{"formula": "polar orthorhombic (Pca21) Hf0.5Zr0.5O2 with Ca on 6.25% of the cation sites and compensating vacancies on 3.12% of the O sites", "case": "(111) film at -2% biaxial strain, one quasi-random Hf15Zr15Ca2O62 cell", "xc": "HSE06 on r2SCAN+rVV10 geometries", "remark": "not checked against measurements", "theoretical band gap (counting any defect levels) [eV]": 5.13}
{"formula": "porous organosilicate glass (SiCOH) with a CH3:Si ratio of 2:3 (Si27C18O45H54 model)", "case": "reaction Si-CH3 + NH3 → Si-NH2 + CH4 of one molecule with one Si-CH3 bond, at one 1.84 Å bond picked for a low transition state and for a low product, with the attacked Si bonded to 3 O and 1 C, and the leaving C to 3 H and 1 Si at angles of 111°, 111° and 111° to the bond", "xc": "transition-state theory on r2SCAN+rVV10", "remark": "not checked against measurements; the glass is a bond-switching model; no tunnelling or back reaction", "log10 of the prefactor in s⁻¹ (including the zero-point term, 900 °C)": 11.0}
{"formula": "Zr–Os pair (neutral atoms, isolated)", "case": "lowest electronic state found, relative to the separate atoms", "xc": "scalar-relativistic PBE0", "remark": "not checked against measurements; lacks spin-orbit coupling, which matters here", "interaction energy (1.1 Å apart) [eV]": 131.8, "interaction energy (1.2 Å apart) [eV]": 77.57, "interaction energy (1.3 Å apart) [eV]": 44.10, "interaction energy (1.4 Å apart) [eV]": 23.35, "interaction energy (1.5 Å apart) [eV]": 10.61, "interaction energy (1.6 Å apart) [eV]": 2.969}
{"formula": "clean Cu(111)", "case": "Si atom (bonded to 3 H, and to 3 Cu of the surface) of intact adsorbed SiH3, coverage 1.14 per nm²", "xc": "r2SCAN on r2SCAN+rVV10 geometries", "Bader charge of Si (ground state) [e]": 1.79, "Bader charge of Si (with the core hole, counting its charge) [e]": 0.86, "adsorbate's gain of Bader electrons with the core hole (which overstates the charge transfer)": 0.93}
{"formula": "gaseous AlCl2(OH)", "case": "name: dichloro(hydroxo)aluminium", "xc": "ωB97M-V without VV10//ωB97X-D3(BJ)", "remark": "not checked against measurements", "mean static electronic polarizability [Å³]": 8.02}
{"formula": "gaseous Ti(NH2)2(NMe2)", "case": "name: diamido(dimethylamido)titanium", "xc": "CCSD(T)//ωB97X-D3(BJ)", "remark": "not checked against measurements", "vertical ionization energy [eV]": 6.08, "adiabatic ionization energy [eV]": 6.01}
{"formula": "amorphous Si36N22C28H54 (SiCN:H, [H] = 39 at.%)", "case": "one NO molecule, at one cell's lowest site, centred 2.24 Å from the nearest atom of the undisturbed glass, closest contact N to H 2.24 Å", "xc": "r2SCAN on r2SCAN+rVV10 geometries", "remark": "not checked against measurements; the glass is a bond-switching model; the search can miss sites where the gas takes an electron or reacts", "solution energy (from the free gas, negative if bound) [eV]": -0.08}
{"formula": "Ni(CO)4 on the Al/Ni-terminated (110) surface of NiAl", "xc": "rev-vdW-DF2", "remark": "this method missed its lab check", "adsorption energy (negative if bound) [eV]": -0.55, "formation energy (against Ni(s), CH4(g), H2O(g) and H2(g)) [eV]": 7.61}